Within LAK, a neutral Co-on-Pt antisite (next to 2 Co, 2 Pt and 6 Si) in CoPt2NiSi4 in Pm (32-atom cell) is found to have a DOS near EF (about ±0.4 eV) of 0.254 states/eV per atom. Within LDA, D1a WNi4 is found to have a DOS near EF (about ±0.2 eV) of 0.943 states/eV per atom. Within PBE+U, a (0 1 0) slab of vanadium(IV) oxide in Pnma, no. 62 (t_film = 3.8 Å) (remark: doubtful: it includes the strain energy of another functional's geometry) is found to have a surface formation energy of 0.43 J/m^2. A Cd-on-Ga substitution (site 2 of 2) in Ga2AlInO6 in R3, no. 146 (1 in every 8 substituted) was studied in PBE+D3 (remark: doubtful: it includes the strain energy of another functional's geometry), where its substitution energy equals 3.38 eV. Within PBE+D3(BJ), a Nb-on-Mo substitution (site 1 of 2) in W2Mo2Se5Te3 in P3m1, no. 156 (1 in every 6 substituted) is found to have a computed widest band gap in the vicinity of the Fermi level of 0.209 eV and a computed E_gap (HOMO-LUMO) of 0.000 eV. Within MACE-MPA-0 (machine-learned potential), Mn3Co2IrGe6 in Cmmm, no. 65 is found to have a GH of 75.85 GPa, an E_VRH of 192.9 GPa, a highest Γ-point phonon frequency of the simulation cell of 301.8 cm⁻¹, a νH of 0.272, a longitudinal sound velocity vl (polycrystalline) of 5.360 km/s and a transverse wave speed cT in a polycrystalline solid of 3.002 km/s. Within LDA, a Hf-on-Zr substitution in ordered Zr0.25Ti0.75Si in Pm, no. 6 (1 in every 4 substituted) is found to have a length of lattice vector a of 5.020 angstrom, a unit-cell edge length b of 3.632 angstrom, a lattice constant c of 6.550 angstrom, a ⟨d⟩ from the doped site to its 7 NNs of 2.671 angstrom and a relative change in mean atomic volume of -0.292 %. Within PBE, titanium in Fm-3m, no. 225 is found to have a DOS near EF (about ±0.4 eV) of 1.702 states/eV per atom. A 2D sheet of GST-124 in R3m, no. 160 (2L) was studied in rev-vdW-DF2 (remark: doubtful), where its workfunction equals 5.29 eV. Within r²SCAN, a neutral Ti antisite on the Al site (next to 8 Al, 2 Mo and 2 Ti) in Ti3MoAl8 in Amm2, no. 38 (simulation box of 36 atoms) is found to have a DOS near EF (about ±0.4 eV) of 0.502 states/eV per atom. A Si-on-Ga substitution in Sc2GaN3 in P-3m1, no. 164 (1 in every 4 substituted) was studied in SevenNet-0+D3(BJ) (machine-learned potential), where its substitution energy equals -0.65 eV. Within mBJ, a neutral Na-on-Si antisite in NaSi2 in P4132 (24-atom cell) is found to have a computed E_gap (HOMO-LUMO) of 0.000 eV. WMoS4 in Cmmm was studied in PBEsol, where its DOS near EF (about ±0.4 eV) equals 0.560 states/eV per atom. Within r2SCAN+rVV10, Br substituting for Te (next to 3 Ge and 3 In) in GeIn2Te4 in R3m (25% Br) is found to have a DOS near EF (about ±0.4 eV) of 0.305 states/eV per atom. A neutral missing In atom in ordered In0.5Ga0.5S in P6_3mc, no. 186 (+1.5% biaxial strain in the (0001) plane, 32-atom supercell) was studied in r2SCAN+D4, where its net spin magnetization integrated over the cell equals 0.995 Bohr magnetons and its maximum spin magnetic moment on a single atom equals 0.177 Bohr magnetons. Within PBE, RuIrSi4 in R-3m is found to have a length of lattice vector a of 4.030 angstrom, a lattice constant c of 19.77 angstrom, a theoretical density of 7.266 g/cc, an average distance from each atom to its closest neighbor of 2.459 angstrom and a minimum distance between any two atoms of 2.451 angstrom. Within PBE, a 2D sheet of manganese disulphide in P-1, no. 2 (2L) (remark: doubtful) is found to have an IP of 5.51 eV. Ba2GeSe2S2 in P21/m was studied in r²SCAN (remark: doubtful), where its harmonic mean of the directional hole effective masses equals 0.474 mₑ. The (100) surface of AgCu2AuSn2 in I4mm (4.1 Å film) was studied in PBE+D3(BJ) (remark: doubtful: it includes the strain energy of another functional's geometry), where its surface formation energy equals 1.19 J/m^2. A (0001) slab of β-trisilicon tetranitride (t_film = 4.4 Å) was studied in PW91 (remark: doubtful: it includes the strain energy of another functional's geometry), where its surface formation energy equals 2.87 J/m^2. Experiment gives Si3N4 (phase not stated) a mean surface energy of 1.8 J/m² (clean powder surface). Within HSE06@PBE, a (1 1 0) slab of zinc-blende cadmium(II) selenide in F-43m, no. 216 (t_film = 8.8 Å) is found to have a computed band gap of 2.06 eV. When bulk CdSe (zincblende, F-43m) is measured, the band gap is 1.7 eV (300 K). A neutral Ba interstitial in NaLiBa6N2 in P-6m2 (30-atom cell, from the pure elements) was studied in WC (remark: doubtful: it includes the strain energy of another functional's geometry), where its formation enthalpy equals 1.11 eV. Sn2S2SeTe in P3m1 (under -0.75% of biaxial strain in the (0001) plane (on the ordered crystal's own axes)) was studied in LDA, where its DOS near EF (about ±0.4 eV) equals 0.288 states/eV per atom. thortveitite-type indium digermanate was studied in PBE, where its average distance between Ge and its 4 nearest neighbours equals 1.771 angstrom. Neutral interstitial Si in GeSiN2O in Cm, no. 8 (30 atoms per supercell, pure elements as reference) was studied in PBE+D3(BJ) (remark: doubtful: it includes the strain energy of another functional's geometry), where its formation enthalpy equals 2.67 eV. Within HSE06@PBE, a (0 1 0) slab of ordered GaAs0.5P0.5 in Cm, no. 8 (t_film = 5.9 Å) is found to have an electron affinity (EA) of 4.30 eV. A (11-20) slab of Sn3CGe2 in P3m1, no. 156 (t_film = 4.1 Å) was studied in PBEsol, where its IP equals 4.55 eV. Sr4Nb2TiPbO12 in P4/mmm, no. 123 was studied in PBEsol, where its volume per atom equals 13.8 A^3/atom. The (100) surface of WMnCo2P2 in Pmn21 (7.1 Å film) was studied in r²SCAN (remark: doubtful), where its workfunction equals 4.69 eV. A (1 0 0) slab of GeSc2Se2Te2 in Imm2, no. 44 (t_film = 8.4 Å) was studied in PBEsol, where its computed band gap equals 0.41 eV. A sheet of PtS2 in P-3m1 (2 layers) was studied in PBE+D3(BJ) (remark: doubtful), where its electron effective mass m* equals 0.36 mₑ. Within r²SCAN, a neutral Te antisite on the Cd site in ordered Cd0.5Zn0.5Te in P-4m2, no. 115 (32 atoms per supercell, pure elements as reference) is found to have a formation enthalpy of 2.60 eV.